Calculated properties

An Al atom (in C2H6Al; bonded to 2 C, and to 3 Ag of the surface) of the adsorbed product of the step AlMe3 → AlMe2* + Me* on bare Ag(111) (coverage 0.87 per nm²) was studied in PBEsol ΔSCF on r2SCAN+rVV10 geometries (remark: not checked against measurements; the product may have lower forms), where its core-level Al 2p3/2 binding-energy shift (relative to Al bonded to 3 C in gaseous AlMe3, after adding the adsorbate-free surface's work function) equals -1.94 eV.

Within r2SCAN-D4/SMD//B3LYP-D4, the aqueous cleavage of the Si-O bond of Si(OH)3-OH by water (helped by H2PO4⁻) (3 further explicit waters, etchant at 1 mol/L, associative path) (remark: this method missed its lab check) is found to have a maximum Gibbs energy rise from the reactants or any minimum to a later transition state at 25 °C of 60.0 kJ mol⁻¹ and a log10 of the Eyring rate constant per bond (s⁻¹) at 25 °C and 1 M etchant of 2.3.

SiH2Cl2 adsorbate on an InP(100)-(2×2) slab ending in P dimers that each hold one H atom (coverage 0.72 per nm², reacted: split into SiH2Cl (on P) and Cl (on In), 1 Si-Cl bond opened) was studied in rev-vdW-DF2//r2SCAN+rVV10 (remark: not checked against measurements; other products may be lower), where its reactive adsorption energy E_ads vs. gas-phase adsorbate (more negative = stronger binding) equals -0.58 eV.

Within RPBE, a Pd adatom on Al(111) (remark: the same calculation in r2SCAN+rVV10 missed its lab check on metal adatoms) is found to have an adatom binding energy relative to the free atom (negative = bound) of -3.712 eV.

Within r2SCAN on HSE06 geometries, Be_C–Mg_C in cubic diamond (carbon) (charge -1, spin 1/2, about Cs symmetry, nucleus: C with 3 C at 1.49 to 1.51 Å and 1 Mg at 1.94 Å, 2.83 Å from the atom with the most spin, mean of 2 alike) is found to have an integrated spin magnetization in the atom's Voronoi volume of 0.104 electrons.

Within DD-PBE0 on HSE06 geometries, In_Hf–Cu_i in baddeleyite-type hafnium oxide (charge -1, spin 1/2, about C1 symmetry, nucleus: O with 4 Hf at 2.09 to 2.30 Å and 1 Cu at 2.27 Å, 2.27 Å from the atom with the most spin) (remark: this charge is never the stable one) is found to have a ¹⁷O isotropic hyperfine coupling constant of -47.6 MHz, an anisotropic ¹⁷O hyperfine coupling constant b (A∥ = a + 2b) of -9.84 MHz, a CQ(¹⁷O) of 1.10 MHz and an integrated spin magnetization in the atom's Voronoi volume of 0.072 electrons.

Within HSE06 ΔSCF on r2SCAN geometries, a random atom in amorphous indium gallium zinc oxide with an atomic ratio of In:Ga:Zn = 1:3:2 (defect-free) (remark: not checked against measurements; a learned potential made the glass) is found to have an In 3d core-level shift (CLS) averaged over 16 sites and referenced to the mean In binding energy in the defect-free film of -0.08 eV, an In 3d BE shift vs. the defect-free film's In mean (lowest of 16 sites) of -0.51 eV, an In 3d binding energy minus its mean over In atoms in the defect-free film, highest of 16 sites of 0.52 eV, a 1σ scatter in ΔEB(In 3d) over 16 sites of 0.29 eV, a mean In 3d binding energy of the 9 sites bound to 5 O minus that of all In atoms in the defect-free film of -0.01 eV and a mean In 3d binding energy of the 6 sites bound to 6 O minus that of all In atoms in the defect-free film of -0.21 eV.

A C atom (in a molecule with no bond to the surface; bonded to 3 H and N) of intact adsorbed MeNHNH2 on (101)-oriented α-cristobalite SiO2 with a single-silanol surface concentration of 4.9 × 10¹⁴ cm⁻² (coverage 0.61 per nm²) was studied in PBEsol ΔSCF on r2SCAN+rVV10 geometries (remark: not checked against measurements), where its core-level C 1s binding-energy shift (relative to C bonded to 3 H and N in gaseous MeNHNH2) equals 0.27 eV.

Within optB88-vdW//rev-vdW-DF2, the reaction Ni(iPr-amd)2* → Ni(CH3CH(CH3)NC(CH2)NCH(CH3)CH3)(iPr-amd)* + H* on Ni/Si-terminated NiSi(111) precovered with 3.9 I per nm² (1.54 nm² cell, iPr-amd: N,N'-diisopropylacetamidinate) (remark: the same calculation in rev-vdW-DF2 missed its lab check on clean surfaces' barriers; the barrier may be too high, as the path starts above the reactants' lowest state) is found to have an intrinsic activation energy of the surface step, from the adsorbed reactant of 1.81 eV and an ETS − E(gas-phase reactant) of 0.01 eV.

Within r2SCAN+rVV10 + spin-orbit coupling, free-standing 1T-PtS2 monolayer with Co at the Pt site (remark: depends on the cell's size; its spin or shape changed in this method; such values missed their lab check) is found to have a donor level (+1/0) above Ev of -0.62 eV, a donor level (+1/0) below Ec of 2.63 eV and a (+1/0) charge transition level relative to the vacuum level of -7.22 eV.

Within r2SCAN on r2SCAN+rVV10 geometries, one N2 molecule in amorphous-phase Y2Si2O7 (at one cell's bottleneck, in a ring of 3 Y, 2 Si and 5 O atoms, centred 1.74 Å from the nearest atom of the undisturbed glass, closest contact N to O 2.27 Å) (remark: not checked against measurements; a learned potential made the glass; bonds of the glass change; a lower path may be missing) is found to have a percolation barrier for permeation through the glass, measured from the free gas of 3.01 eV and a diffusion activation energy ED (maximum along the most favourable pathway through the glass, measured from the most stable site) of 2.40 eV.

Within RPBE ΔSCF on r2SCAN+rVV10 geometries, a C atom (in a molecule with no bond to the surface; bonded to 3 H and In; one of 3 alike) of intact adsorbed InMe3 on Ru(0001), with a full layer of H in fcc hollows (coverage 0.99 per nm²) (remark: not checked against measurements) is found to have an EB(C 1s) + Φ(adsorbate-free surface) − EB(C 1s, C bonded to 3 H and In in gas-phase InMe3) of -1.75 eV.

An In atom (bonded to 5 O; 2.83 Å from the defect) at an O vacancy holding one H (charge +1; as H on metal; the missing O was bonded to 3 In; nearest metals In at 1.9 Å, In at 2.0 Å, In at 2.1 Å, Zn at 3.5 Å and In at 3.5 Å) in non-crystalline In-Zn oxide of metal composition In:Zn = 5:1 was studied in HSE06 on r2SCAN geometries (remark: such values missed their lab check, which had only other elements; a learned potential made the glass), where its QCC C_Q for In-115 equals -196 MHz.

Within LAK with a full core hole on r2SCAN geometries, an O atom (neighbours Ga at 1.95 Å (which has 5 O), In at 2.13 Å (6 O), In at 2.16 Å (6 O), In at 2.22 Å (6 O)) in non-crystalline In-Ga oxide of metal composition In:Ga = 2:1 (defect-free, quenched sample 7, 1 eV broadening, energy scale calibrated to ZnO's measured peak) (remark: such values missed their lab check; a learned potential made the glass) is found to have an O K-edge absorption threshold (taken at a cross-section of 0.25 Mb) of 531.85 eV, a spectral centroid Ec of the oxygen K-edge absorption in the range 528 to 548 eV of 538.73 eV, an O K-edge XAS peak position (1st of 3 peaks) of 534.2 eV, an energy of the 2nd of 3 maxima in the oxygen K-edge X-ray absorption spectrum of 538.2 eV and an oxygen K-edge NEXAFS peak position (3rd peak out of 3) of 541.2 eV.

a Ge3≡Ge• dangling bond near the GeO2/Ge(001) interface (1.5 Å into the Ge from interface 2, total charge 0, reaction: Ge• + HCl → Ge-Cl + H) was studied in r2SCAN+rVV10 (remark: one path at one site in one model; the released atom ends up bonded, not free; an end point may not be fully relaxed; the path dips below its start; the reactants have a lower arrangement; not checked against measurements), where its energy of the reaction-path starting point relative to the neutral dangling bond and HCl at infinite separation equals 0.78 eV.

Ge_Si–H_i in beta-silicon nitride (net spin 0 μB at charge +1 and 1 μB at charge 0) was studied in HISS (remark: it has rearranged away from the named sites; one charge is never the lowest (negative U); one vibration describes it poorly; such values missed their lab check), where its S (q = +1, from the q = 0 geometry) equals 73, its effective vibrational energy ħΩ of the charge +1 state along the +1/0 configuration coordinate equals 46 meV, its effective vibrational energy ħΩ of the charge 0 state along the +1/0 configuration coordinate equals 40 meV and its spectral width of the emission at T = 0 K (h⁺ capture, initial q = 0) equals 0.44 eV.